Computed values

compound; symmetry; system; functional; remark; result
sapphire (Al2O3); -; Mg–Zr complex (Mg_Al–Zr_Al), most stable geometry for each charge state; r²SCAN; not checked against measurements; "relaxation volume ΔV_rel of the 0 charge state 14.4 Å3; dE_f/dε for biaxial strain in the (001) plane, tension positive, q = 0 -397 meV/%; lowest slope of formation energy vs. tensile strain among defect orientations, uniaxial stress along [100], charge 0 -150 meV/%; rate of change of the formation energy with uniaxial-stress tensile strain along [100], q = 0, highest value over orientations -129 meV/%"
trimethylindium adsorbed on clean GaSb(110); -; coverage 0.63 per nm², reacted: split into InC2H6 (on Sb) and CH3 (on Ga), 1 In-C bond opened; ωB97M-V//r2SCAN+rVV10; the same calculation in r2SCAN+rVV10 missed its lab check; reaction energy for chemisorption from the gas, with reaction at the surface (negative = exothermic) -1.77 eV
aqueous-phase reaction of H2O with Ge(GeH3)(OH)2-GeH3 (Ge cluster model) that breaks the Ge-Ge bond; -; 1 further explicit water, in pure water, an alternative to the lowest path found, direct path with no adduct; ωB97M-V/SMD//B3LYP-D4; "this method missed its lab check; ωB97M-V's barriers for Ge and SiGe are far above those from measured etch rates"; effective activation Gibbs energy at 25 °C (maximum rise above the lowest preceding minimum, reactants included) 158.6 kJ/mol
ZrSiO4; I41/amd; La on Zr's site next to interstitial H, charge 0, atom: O with 1 Si at 1.60 Å, 1 Zr at 2.17 Å and 1 La at 2.30 Å, 2.3 Å from the defect; r2SCAN ΔSCF; such values missed their lab check; "O 1s core-level shift (CLS) referenced to the ideal bulk crystal -0.39 eV; initial-state contribution to the O 1s core-level shift relative to the perfect crystal -0.48 eV; final-state term of the O 1s CLS (referenced to the defect-free bulk) 0.09 eV"